Calculated properties

According to r2SCAN+rVV10, Re_3 on β-Si₃N₄(101̄0) (4.5 NH₂ nm⁻² and 4.5 NH nm⁻²) (energetically preferred 3D or upright adsorption geometry) (remark: may include a change of the surface itself) has a shortest Re-Re distance within the cluster of 2.21 Å, a shortest distance to a surface N atom of 2.17 Å, a net Bader charge on the cluster of 0.01 e, a net Hirshfeld spin moment on the cluster of 1.0 μB and an adhesion energy against the free cluster frozen in this shape (positive if bound) of 3.77 eV.
According to r2SCAN+rVV10, rhenium cluster containing 3 atoms, supported on platinum(111) (energetically preferred 3D or upright adsorption geometry) has a shortest Re-Re distance within the cluster of 2.29 Å, a shortest distance to a surface Pt atom of 2.40 Å, a net Bader charge on the cluster of 1.20 e, a net Hirshfeld spin moment on the cluster of 0.1 μB and an adhesion energy against the free cluster frozen in this shape (positive if bound) of 10.12 eV.